Compound  Symmetry  System  Theory  Remark  Result
rhombohedral Sc$_2$TiVO$_6$  R3  neutral missing vanadium atom (Va$_{\mathrm{V}}$), supercell of 40 atoms  r2SCAN+D3(BJ)-ATM  not the ground state  net spin moment of the cell 7 μB; largest spin moment on one atom 1.737 μB
InGaZnO4  R3m  Cd substituting for In, 1 in 4  LDA  -  net spin moment of the cell 0.969 μB; largest spin moment on one atom 0.088 μB
hexagonal Cs$_2$Ni$_3$S$_4$  P6$_3$/mmc  lithium replacing nickel (Li$_{\mathrm{Ni}}$), substituted fraction x = 1/12  HSE06  doubtful  net spin moment of the cell 0.500 μB; largest spin moment on one atom 0.137 μB
tetragonal Cs$_3$CdBr$_5$  I4/mcm  neutral missing cesium atom (v$_{\mathrm{Cs}}$) (10-fold site), supercell of 36 atoms  PBEsol  -  net spin moment of the cell 1 μB; largest spin moment on one atom 0.194 μB
hexagonal ordered W$_{0.5}$Mo$_{0.5}$Se$_2$  P-6m2  gallium replacing tungsten (Ga$_{\mathrm{W}}$), substituted fraction x = 1/4  r2SCAN  doubtful  net spin moment of the cell 0.192 μB; largest spin moment on one atom 0.021 μB
trigonal BaFeO$_6$I  P312  neutral barium interstitial (Ba$_{\mathrm{i}}$), supercell of 27 atoms  BLYP+U  not the ground state  net spin moment of the cell 13 μB; largest spin moment on one atom 4.309 μB
SrAsH  R3m  neutral H vacancy, 48-atom cell  HSE06  doubtful  net spin moment of the cell 0.500 μB; largest spin moment on one atom 0.298 μB
Mg2SiO4  I-42d  N substituting for O, 1 in 24  r2SCAN  -  net spin moment of the cell 1 μB; largest spin moment on one atom 0.605 μB
cubic K$_2$NaCoN$_6$O$_{12}$  Fm-3  neutral missing nitrogen atom (v$_{\mathrm{N}}$), supercell of 44 atoms  PBEsol+SOC  -  net spin moment of the cell 1.001 μB; largest spin moment on one atom 0.404 μB; largest orbital moment on one atom, in size 0.000 μB
FrRb2Br3  P-3m1  neutral Br vacancy (next to 3 Fr and 3 Rb), 24-atom cell  N12  doubtful  net spin moment of the cell 0.001 μB; largest spin moment on one atom 0.000 μB
post-perovskite MgGeO3  Cmcm  P substituting for O (4-fold site), 1 in 18  r2SCAN  -  net spin moment of the cell 1 μB; largest spin moment on one atom 0.457 μB
rhombohedral In$_6$AlP$_5$Sb$_2$  R3m  sulfur replacing phosphorus (S$_{\mathrm{P}}$) (site 2 of 5), doped with 20% sulfur  HSE06  doubtful: the k-mesh, or the interpolation on it, may be too coarse  net spin moment of the cell 0.465 μB; largest spin moment on one atom 0.105 μB
monoclinic KBiO$_2$  C2/c  lead replacing bismuth (Pb$_{\mathrm{Bi}}$), substituted fraction x = 1/8  r2SCAN+rVV10  -  net spin moment of the cell 1 μB; largest spin moment on one atom 0.172 μB
tetragonal Cr$_4$NiGaS$_8$  I-4m2  neutral missing sulfur atom (v$_{\mathrm{S}}$) (next to 3 Cr and 1 Ni), supercell of 28 atoms  r2SCAN+rVV10  doubtful  net spin moment of the cell 23.83 μB; largest spin moment on one atom 3.149 μB
monoclinic AlB$_2$P$_2$As  C2  selenium replacing phosphorus (Se$_{\mathrm{P}}$) (next to 2 Al and 2 B), substituted fraction x = 1/12  r2SCAN  -  net spin moment of the cell 1 μB; largest spin moment on one atom 0.287 μB
cubic Nb$_3$Rh  Pm-3n  manganese replacing niobium (Mn$_{\mathrm{Nb}}$), substituted fraction x = 1/24  HSE03  doubtful  net spin moment of the cell 3.966 μB
MgCo2BiO6  R3  neutral Co-on-Mg antisite, 40-atom cell  HSE06  -  net spin moment of the cell 4.948 μB; largest spin moment on one atom 2.751 μB
monoclinic TiS$_3$  P2$_1$/m  iridium replacing sulfur (Ir$_{\mathrm{S}}$) (site 2 of 3), substituted fraction x = 1/24  rVV10  -  net spin moment of the cell 0.944 μB; largest spin moment on one atom 0.417 μB
monoclinic Cs$_2$AcLaS$_4$  P2/m  neutral missing actinium atom (v$_{\mathrm{Ac}}$), supercell of 32 atoms  PBEsol+SOC  -  net spin moment of the cell 2.942 μB; largest spin moment on one atom 0.257 μB; largest orbital moment on one atom, in size 0.011 μB
alpha-quartz SiO$_2$  P3$_2$21  antimony replacing silicon (Sb$_{\mathrm{Si}}$), doped with 16.7% antimony  mBJ  -  net spin moment of the cell 1 μB; largest spin moment on one atom 0.262 μB
RaBiO2I  Cmcm  Se substituting for I, 1 in 8  r2SCAN+D4  -  net spin moment of the cell 1 μB; largest spin moment on one atom 0.793 μB
Ba2LaTaO6  C2/m  Cs substituting for Ba, 1 in 8  TASK  -  net spin moment of the cell 0.999 μB; largest spin moment on one atom 0.063 μB
monoclinic PdSnS$_4$  C2/m  bromine replacing sulfur (Br$_{\mathrm{S}}$) (next to 1 Pd and 2 Sn), substituted fraction x = 1/36  optB88-vdW  -  net spin moment of the cell 1 μB; largest spin moment on one atom 0.319 μB
CuSO3  C2/m  F substituting for O (2-fold site), 1 in 18  r2SCAN+D4  -  net spin moment of the cell 1.059 μB; largest spin moment on one atom 0.602 μB